Relaxed structures from a DFT study of interstitial O near the interface of orthorhombic Hf0.5Zr0.5O2(100) on amorphous SiO2

They can include metastable forms and reference structures, such as a clean host or a free molecule. Learned potentials proposed many of the starting structures, and made any amorphous part.

A periodic cell (Hf50O349Si74Zr50), relaxed in HSE06:
523
Lattice="11.3553 11.343 0 -11.2586 11.343 0 0 0 25.8547" pbc="T T T"
O -1.616 7.98 0.021
O -0.1 10.251 0.047
O -1.566 19.324 0.023
O -0.05 21.589 0.062
O 2.88 5.999 0.162
O -6.343 7.646 0.241
O 4.948 7.653 0.243
O -4.509 12.407 0.173
O 6.796 12.406 0.187
O 2.937 17.346 0.159
O 0.347 6.778 0.324
O -4.033 8.846 0.261
O 7.267 8.846 0.264
O -1.939 13.229 0.283
O 9.364 13.231 0.295
O 0.402 18.126 0.317
O -8.85 10.924 0.389
O 2.454 10.925 0.381
O -6.352 15.482 0.403
O 4.951 15.476 0.414
Zr -2.189 4.122 0.963
Hf 1.096 4.972 0.965
Zr -8.846 13.173 0.965
Zr 2.463 13.174 0.96
Zr -2.138 15.465 0.953
Hf 1.149 16.319 0.958
Hf -7.74 9.298 1.071
Hf 3.557 9.301 1.078
Zr -0.01 8.592 1.201
Zr 0.039 19.929 1.213
Zr 4.647 5.841 1.301
Zr -4.469 10.691 1.284
Zr 6.837 10.688 1.293
Zr 4.699 17.183 1.304
Hf -3.078 7.395 1.408
Hf -0.792 11.942 1.436
Hf 10.512 11.942 1.446
Hf -5.343 14.127 1.36
Hf 5.962 14.125 1.373
Hf -3.03 18.738 1.406
O -2.513 10.746 1.75
O 8.794 10.747 1.757
O -7.015 12.963 1.788
O 4.292 12.957 1.79
O -0.343 15.056 1.843
O -0.395 3.709 1.852
O -4.714 6.203 1.879
O 1.857 8.457 1.899
O -4.67 17.551 1.873
O 1.913 19.803 1.893
O 2.015 3.403 2.45
O -5.984 10.089 2.409
O 5.322 10.087 2.415
O -3.57 14.67 2.425
O 2.067 14.748 2.446
O 7.738 14.668 2.441
O 0.931 1.089 2.465
O 0.983 12.432 2.457
O -2.418 5.611 2.594
O -1.397 7.929 2.564
O -2.372 16.954 2.589
O -1.354 19.272 2.568
O 3.201 5.584 2.656
O -7.15 7.917 2.666
O 4.153 7.918 2.67
O -0.275 10.229 2.688
O -4.782 12.366 2.742
O 3.25 16.929 2.656
O -0.229 21.572 2.699
O 6.523 12.365 2.756
O 0.707 6.146 2.939
O 0.755 17.501 2.932
O -3.816 8.691 2.963
O 7.489 8.696 2.961
O -8.288 10.748 3.033
O 3.018 10.74 3.022
O -5.965 15.393 2.997
O 5.343 15.392 3.006
O -1.512 1.629 3.11
O -1.462 12.974 3.096
Zr 0.256 2.848 3.624
Zr 2.421 7.324 3.623
Zr 4.642 11.85 3.62
Zr -6.661 11.856 3.618
Zr 0.307 14.191 3.615
Zr 2.472 18.671 3.62
Zr -4.247 5.118 3.659
Zr -2.036 9.694 3.724
Zr 9.268 9.694 3.731
Zr -4.2 16.461 3.652
Hf 3.43 4.079 4.018
Hf -0.999 6.3 4.022
Hf -5.653 8.593 3.967
Hf 5.654 8.591 3.967
Hf -10.046 10.882 3.988
Hf 1.26 10.879 3.981
Hf -3.305 13.157 4.013
Hf 8.001 13.158 4.029
Hf 3.48 15.423 4.019
Hf -0.951 17.644 4.019
O -0.956 4.247 4.528
O -5.468 6.539 4.478
O 5.843 6.538 4.476
O 1.266 8.797 4.51
O -3.196 11.106 4.525
O 8.114 11.107 4.536
O -7.741 13.337 4.468
O 3.568 13.337 4.465
O -0.905 15.592 4.515
O 1.313 20.143 4.509
O 0.517 1.283 5.03
O -6.234 10.347 5.028
O 5.074 10.345 5.029
O 0.57 12.624 5.02
O -3.954 14.903 5.047
O 2.761 5.816 5.119
O -1.728 8.095 5.056
O 7.353 14.906 5.064
O 2.811 17.162 5.118
O -1.679 19.438 5.058
O 1.688 3.551 5.236
O -2.827 5.827 5.224
O 1.739 14.894 5.229
O -2.776 17.167 5.223
O -7.349 8.082 5.269
O 3.96 8.079 5.271
O -0.58 10.374 5.264
O -5.059 12.638 5.334
O 6.254 12.638 5.349
O -0.534 21.721 5.277
O 0.198 6.538 5.714
O -4.331 8.829 5.665
O 6.98 8.829 5.663
O -8.82 11.099 5.713
O 2.493 11.096 5.704
O -2.072 13.375 5.73
O -6.561 15.613 5.704
O 4.743 15.612 5.712
O 0.248 17.883 5.709
O 9.231 13.377 5.755
Zr -2.195 4.085 6.303
Zr 4.579 6.344 6.284
Zr 0.081 8.632 6.27
Zr -4.447 10.892 6.284
Zr 6.861 10.889 6.29
Zr -8.949 13.145 6.287
Zr 2.365 13.144 6.28
Zr -2.141 15.423 6.292
Zr 4.627 17.69 6.284
Zr 0.131 19.976 6.271
Hf -3.182 7.432 6.591
Hf -7.651 9.686 6.613
Hf 3.656 9.682 6.612
Hf -0.886 11.979 6.597
Hf 10.417 11.979 6.614
Hf -3.134 18.772 6.591
Hf 1.369 5.138 6.66
Hf -5.397 14.226 6.653
Hf 5.91 14.227 6.667
Hf 1.418 16.482 6.654
O -4.878 6.25 7.112
O 1.927 8.579 7.138
O -4.832 17.598 7.114
O 1.975 19.932 7.139
O -0.358 3.994 7.174
O -2.626 10.848 7.168
O 8.678 10.857 7.186
O -7.126 13.107 7.194
O 4.186 13.101 7.191
O -0.303 15.338 7.152
O 0.827 1.142 7.592
O -1.411 7.963 7.637
O 5.409 10.244 7.649
O 0.885 12.476 7.58
O -1.363 19.312 7.639
O 3.148 5.671 7.689
O -5.898 10.248 7.651
O -3.629 14.785 7.694
O 7.677 14.787 7.72
O 3.198 17.016 7.69
O -2.532 5.699 7.841
O -0.271 10.225 7.819
O -2.484 17.045 7.847
O -0.225 21.569 7.827
O 1.992 3.404 7.945
O -7.033 7.996 7.869
O 4.275 7.986 7.871
O 2.039 14.747 7.935
O -4.74 12.513 7.97
O 6.571 12.513 7.989
O 0.762 6.284 8.337
O -3.784 8.586 8.318
O 7.526 8.591 8.312
O 0.815 17.642 8.324
O -1.529 1.772 8.421
O -8.233 10.841 8.369
O 3.078 10.834 8.366
O -1.476 13.116 8.363
O -6.01 15.322 8.404
O 5.297 15.321 8.416
Zr 0.182 2.893 8.95
Zr -4.367 5.233 8.91
Zr 2.505 7.44 8.881
Zr 9.227 9.748 8.884
Zr -2.082 9.751 8.877
Zr 0.23 14.225 8.935
Zr -4.314 16.567 8.91
Zr 2.554 18.79 8.877
Zr -6.513 11.996 8.955
Zr 4.797 11.99 8.961
Hf -10.083 10.827 9.147
Hf 1.229 10.826 9.137
Hf -1.093 6.431 9.176
Hf -1.036 17.783 9.169
Hf -5.599 8.724 9.288
Hf 5.71 8.716 9.282
Hf -3.308 13.28 9.322
Hf 3.476 15.393 9.35
Hf 3.438 4.042 9.357
Hf 7.985 13.281 9.353
O -5.595 6.632 9.683
O 5.742 6.635 9.709
O 1.218 8.778 9.653
O 1.256 20.115 9.656
O -0.983 4.37 9.825
O -0.891 15.735 9.778
O -2.998 11.29 9.957
O 8.319 11.291 9.988
O -7.702 13.322 10.021
O 3.603 13.325 9.995
O 0.654 1.228 10.097
O 0.71 12.567 10.086
O -1.701 8.171 10.225
O -6.132 10.493 10.242
O 5.182 10.477 10.24
O -1.661 19.513 10.237
O 2.742 5.831 10.252
O 2.788 17.19 10.252
O -2.889 5.987 10.394
O -0.584 10.394 10.355
O -3.919 15.062 10.363
O 7.355 15.063 10.405
O -2.824 17.324 10.413
O -0.536 21.731 10.362
O -7.408 8.225 10.548
O 3.895 8.209 10.54
O 1.617 3.55 10.635
O -5.039 12.821 10.63
O 6.255 12.806 10.636
O 1.675 14.898 10.623
O -4.279 8.982 10.939
O 7.039 8.964 10.924
O 0.015 6.57 11.006
O -1.977 13.579 10.997
O -6.543 15.682 11.023
O 4.719 15.671 11.044
O 0.055 17.905 11.01
O -2.144 2.227 11.138
O -9.053 10.849 11.104
O 2.277 10.862 11.11
Zr 4.461 6.42 11.445
Zr 0.124 8.683 11.439
Zr -2.151 15.62 11.448
Zr 4.511 17.773 11.444
Zr 0.167 20.013 11.446
Zr -2.266 4.295 11.487
Zr -9.092 12.896 11.518
Zr 2.232 12.908 11.503
Hf -1.267 11.779 11.647
Zr -4.577 10.983 11.689
Zr 6.733 10.975 11.69
Hf 10.007 11.756 11.662
Hf 1.227 5.274 11.846
Hf -3.074 7.577 11.825
Hf 1.3 16.627 11.843
Hf -3.04 18.901 11.822
O -4.917 6.407 12.148
Hf -5.33 14.381 12.102
Hf 5.958 14.408 12.104
O 6.359 6.393 12.23
O 1.808 8.265 12.29
Hf -7.973 9.53 12.321
Hf 3.34 9.522 12.321
O 1.86 19.597 12.285
O -0.453 4.002 12.504
O -0.361 15.361 12.498
O 0.241 1.479 12.6
O -2.861 11.203 12.58
O 8.436 11.155 12.61
O 0.322 12.85 12.593
O 3.002 5.843 12.82
O 3.064 17.18 12.83
O -1.421 8.208 12.875
O -0.355 10.352 12.934
O -3.359 14.528 12.924
O -1.379 19.468 12.901
O -0.344 21.639 12.936
O -2.524 5.827 12.981
O -7.871 12.248 12.995
O 3.505 12.354 12.971
O -2.605 17.048 13.026
O -6.147 10.382 13.096
O 5.156 10.422 13.083
O -5.258 12.605 13.11
O 6.122 12.634 13.134
O -6.689 7.757 13.179
O 4.595 7.811 13.168
O 7.503 15.18 13.221
O 1.854 3.265 13.28
O 1.955 14.635 13.264
Si 0.245 2.869 13.402
Si 0.343 14.234 13.403
O -4.014 8.314 13.519
O 7.281 8.383 13.47
O -6.814 14.713 13.486
Si -5.196 7.268 13.563
Si 6.087 7.355 13.579
O 4.587 14.778 13.569
O 0.8 5.854 13.766
Si -6.519 11.831 13.79
Si 4.83 11.877 13.782
O 0.859 17.206 13.766
O -4.183 15.229 13.886
Si -0.981 9.303 14.013
Si -0.946 20.585 14.026
Si -3.491 5.183 14.136
O -8.613 9.855 14.19
O 2.697 9.876 14.185
Si 2.273 6.136 14.313
Si 2.331 17.48 14.321
Si 3.136 3.504 14.367
Si 3.22 14.866 14.378
Si -3.469 16.697 14.354
O -4.814 6.051 14.605
O 0.293 8.745 14.815
O -4.766 17.615 14.753
O 0.343 20.063 14.827
O -0.317 2.69 14.855
O -0.198 14.047 14.862
O 2.903 4.896 15.146
O -2.113 9.623 15.123
O 9.19 9.557 15.148
O 2.516 7.453 15.191
Si 1.861 8.942 15.183
O 2.95 16.244 15.167
O 2.571 18.789 15.211
Si 1.909 20.272 15.194
O -6.511 12.021 15.414
O 4.804 12.028 15.409
O -2.616 5.012 15.479
O -8.388 13.72 15.498
O 2.915 13.713 15.476
O -2.529 16.536 15.628
O -10.856 11.686 15.984
O 0.414 11.651 15.982
Si -0.251 1.795 16.195
Si -0.178 13.131 16.191
O -1.808 7.379 16.449
Si -7.14 13.193 16.374
Si 4.149 13.185 16.37
O -6.166 14.499 16.545
O 5.109 14.498 16.539
Si -2.107 8.967 16.62
O 9.563 12.915 16.619
O -1.73 12.951 16.591
Si -1.912 5.794 16.722
O 1.768 9.556 16.701
O -1.636 18.784 16.659
Si -2.026 20.357 16.688
O 1.819 20.905 16.703
Si -1.768 17.204 16.895
O -0.514 5.049 17.057
Si 0.537 10.507 17.148
O -0.396 16.393 17.145
Si 0.626 21.896 17.156
O 0.535 2.679 17.294
O 0.616 13.991 17.304
O 7.543 14.412 17.328
O -3.528 9.168 17.426
O -0.869 9.704 17.384
O -3.731 14.426 17.353
O -0.813 21.162 17.404
O 7.794 9.203 17.459
Si -5.194 14.93 17.766
Si 6.084 14.924 17.755
O -7.563 12.758 17.882
O 3.718 12.752 17.877
Si -2.528 13.512 17.87
Si 8.749 13.516 17.872
Si -0.234 3.842 18.115
O -2.693 5.585 18.103
Si -0.134 15.142 18.158
O -5.11 16.507 18.158
O 6.134 16.498 18.154
O -2.553 16.932 18.259
O 0.83 11.342 18.508
O -10.4 11.365 18.52
O -1.574 3.116 18.699
O -3.129 12.269 18.686
O 8.14 12.295 18.717
O -1.486 14.422 18.721
Si -4.235 8.926 18.894
Si 7.077 8.942 18.921
Si -3.984 5.818 19.006
O -5.692 14.111 19.063
O 5.604 14.091 19.05
Si -3.91 17.169 19.062
O -5.847 9.066 19.189
O 5.465 9.081 19.208
O 0.652 4.344 19.338
O -4.006 7.389 19.288
O 7.303 7.404 19.302
Si 4.294 13.198 19.345
Si -6.997 13.205 19.352
O 0.755 15.617 19.391
O 1.288 6.898 19.698
O 1.321 18.211 19.691
O -3.519 9.961 19.908
O 7.794 9.972 19.94
Si 0.32 10.941 19.988
Si -2.8 11.398 20
Si 8.519 11.409 20.007
O 0.628 20.701 20.018
Si 0.387 22.28 19.974
O 0.581 9.369 20.053
O 10.091 11.226 20.09
O -6.54 11.894 20.15
O 4.741 11.881 20.139
O -1.233 11.214 20.159
O -3.845 5.074 20.425
Si 1.156 5.437 20.38
O -8.22 8.686 20.41
O 3.094 8.711 20.44
O -7.964 14.008 20.389
O 3.346 14.014 20.392
Si 1.231 16.757 20.398
O -3.818 16.435 20.485
Si 1.556 8.23 20.58
Si -6.619 8.785 20.611
Si 4.697 8.801 20.631
Si 1.594 19.556 20.555
O 2.62 5.088 20.928
O 2.706 16.45 20.943
O 1.061 11.762 21.146
O -10.265 11.736 21.167
O 5.143 15.681 21.245
O -3.284 12.238 21.266
O 8.084 12.228 21.302
O -6.196 15.7 21.251
Si 3.55 3.898 21.443
O -6.095 7.449 21.362
O 5.216 7.457 21.375
Si 3.626 15.244 21.445
O 0.181 5.529 21.672
O -6.267 9.935 21.698
O 5.061 9.951 21.715
Si -6.573 11.507 21.725
Si 4.74 11.521 21.72
Si -4.698 15.959 21.745
Si 6.648 15.961 21.708
O 0.252 16.852 21.688
O 1.049 7.949 22.097
O 1.086 19.292 22.074
O -4.055 14.593 22.292
O 7.306 14.607 22.267
O -7.994 11.778 22.382
O 3.324 11.788 22.389
Si -4.022 12.997 22.446
Si 7.31 13.012 22.442
O 5.814 12.415 22.527
Si -9.567 11.974 22.586
Si 1.748 11.989 22.574
O -5.505 12.377 22.566
O -4.787 5.775 22.84
Si 0.448 6.629 22.838
Si 0.506 17.974 22.836
Si -5.822 7.023 22.903
Si 5.466 7.03 22.919
O -4.779 17.107 22.884
O 3.33 3.655 23.034
O 3.404 14.999 23.036
O 1.37 2.104 23.175
O 1.43 13.462 23.167
O 4.084 6.701 23.665
O -0.908 6.764 23.698
O -10.06 10.895 23.699
O 1.246 10.91 23.683
O 4.161 18.022 23.666
O -0.85 18.112 23.695
O -5.121 8.222 23.76
O 6.176 8.225 23.77
O -3.163 12.734 23.796
O 8.134 12.744 23.81
O 1.615 6.231 23.863
O 1.681 17.591 23.855
Si 2.48 2.834 24.147
Si 2.542 14.183 24.143
Si 2.825 6.951 24.681
Si 2.898 18.293 24.674
O -7.966 13.073 24.98
O 3.347 13.075 24.979
O 2.663 8.475 25.187
O 2.743 19.819 25.176
Si -1.111 6.439 25.288
Si -5.414 8.675 25.265
Si 5.883 8.68 25.273
Si -10.158 11.085 25.283
Si 1.149 11.09 25.27
Si -3.319 13.244 25.294
Si 7.983 13.247 25.309
Si -1.058 17.786 25.285
O 1.856 3.57 25.506
O -0.622 4.797 25.546
O 1.913 14.919 25.5
O -0.568 16.145 25.54
O -6.084 10.099 25.65
O -3.806 14.745 25.65
O 5.216 10.104 25.658
O 7.494 14.746 25.666
O 0.591 1.206 25.798
O -2.658 5.894 25.838
O 0.642 12.554 25.79
O -2.606 17.238 25.833
